Simulation summary

* orthorhombic SrCaPt (space group Pnma): HSE theoretical density 6.19 g/cm3, energy above the convex hull of competing phases -4 meV/atom
* tetragonal La$_2$CuSb$_2$ (space group P$\bar{4}$m2): r2SCAN+rVV10 theoretical density 6.81 g/cm3, atomisation energy per atom 4.75 eV per atom, DOS at E$_F$ 0.352 per eV per atom
* tetragonal SrPd$_9$Sb$_2$P$_3$ (space group P4mm): r²SCAN theoretical density 8.94 g/cm3, energy above the convex hull of competing phases 53 meV/atom, atomisation energy per atom 4.17 eV per atom, DOS at E$_F$ 0.55 per eV per atom
* Br1 F2 Ge1 Na1 (space group P21/m): r²SCAN theoretical density 3.17 g/cm3, energy above the convex hull of competing phases 63 meV/atom, atomisation energy per atom 3.66 eV per atom
* Sc2CuGa (space group P4/mmm): r²SCAN theoretical density 5.19 g/cm3, energy above the convex hull of competing phases 20 meV/atom, atomisation energy per atom 4.18 eV per atom, DOS at E$_F$ 0.58 per eV per atom
* InMo$_6$S$_8$ Chevrel phase: r2SCAN+rVV10 theoretical density 5.75 g/cm3, energy above the convex hull of competing phases 15 meV/atom, atomisation energy per atom 5.00 eV per atom, DOS at E$_F$ 0.45 per eV per atom
* rhombohedral TlGeCl$_3$ (space group R3c): rev-vdW-DF2 theoretical density 4.39 g/cm3
* tetragonal La$_2$RuIn (space group P4/mmm): GGA-PBE theoretical density 7.59 g/cm3, energy above the convex hull of competing phases 103 meV/atom, atomisation energy per atom 4.69 eV per atom, DOS at E$_F$ 0.80 per eV per atom
* BaCrS3 (space group P63/mmc): r²SCAN theoretical density 4.29 g/cm3, energy above the convex hull of competing phases 93 meV/atom, atomisation energy per atom 4.32 eV per atom, DOS at E$_F$ 0.83 per eV per atom
* monoclinic RhTe$_3$ (space group C2/m): DFT-LDA theoretical density 8.05 g/cm3, DOS at E$_F$ 0.31 per eV per atom
* half-Heusler VRuSb (space group F-43m): r²SCAN theoretical density 8.39 g/cm3, energy above the convex hull of competing phases 14 meV/atom, atomisation energy per atom 4.82 eV per atom
* rhombohedral CsY$_3$Zn$_4$Te$_2$ (space group R3m): r²SCAN theoretical density 5.48 g/cm3, atomisation energy per atom 3.25 eV per atom, DOS at E$_F$ 0.358 per eV per atom
* tetragonal Li$_2$(BF$_4$)F (space group I4$_1$/amd): r²SCAN theoretical density 2.51 g/cm3, energy above the convex hull of competing phases 29 meV/atom, atomisation energy per atom 4.86 eV per atom
* monoclinic TaI$_3$F$_6$ (space group C2): r2SCAN+D4 theoretical density 4.58 g/cm3
* tetragonal SrGe$_2$P$_2$ (space group P4$_2$mc): r²SCAN theoretical density 4.15 g/cm3, energy above the convex hull of competing phases 21 meV/atom, atomisation energy per atom 3.84 eV per atom
* TlCu2Br3 (space group Cmcm): r²SCAN theoretical density 5.80 g/cm3, atomisation energy per atom 2.87 eV per atom
* hexagonal YIr$_3$GaSi (space group P$\bar{6}$m2): r²SCAN theoretical density 12.76 g/cm3, atomisation energy per atom 6.36 eV per atom, DOS at E$_F$ 0.345 per eV per atom
* trigonal LiCePd$_2$P$_2$ (space group P$\bar{3}$m1): r²SCAN theoretical density 7.12 g/cm3, energy above the convex hull of competing phases 13 meV/atom, atomisation energy per atom 4.46 eV per atom, DOS at E$_F$ 0.71 per eV per atom
* monoclinic OsSbS (space group P2$_1$/c): r²SCAN theoretical density 10.21 g/cm3, energy above the convex hull of competing phases -56 meV/atom, atomisation energy per atom 4.87 eV per atom; vs experiment: density 10.35 g/cm³ (arsenopyrite type, 298 K, X-ray density)
* cubic K$_2$PtAt$_6$ (space group Fm$\bar{3}$m): r2SCAN+rVV10 theoretical density 6.89 g/cm3, DOS at E$_F$ 0.143 per eV per atom
* orthorhombic CsSnAs (space group Pmn2$_1$): r²SCAN theoretical density 4.89 g/cm3, atomisation energy per atom 2.71 eV per atom
* tetragonal LiLuF$_4$ (space group I4$_1$/a): r²SCAN theoretical density 6.24 g/cm3, energy above the convex hull of competing phases -23 meV/atom, atomisation energy per atom 5.58 eV per atom; vs experiment: density 6.19 g/cm³ (scheelite, single crystal)
* orthorhombic RbPd$_2$As$_2$ (space group Cmcm): r2SCAN+rVV10 theoretical density 6.12 g/cm3, energy above the convex hull of competing phases -12 meV/atom, atomisation energy per atom 3.68 eV per atom, DOS at E$_F$ 0.27 per eV per atom
* rhombohedral Sn$_2$TeBr$_2$ (space group R$\bar{3}$m): rev-vdW-DF2 theoretical density 5.20 g/cm3, energy above the convex hull of competing phases 37 meV/atom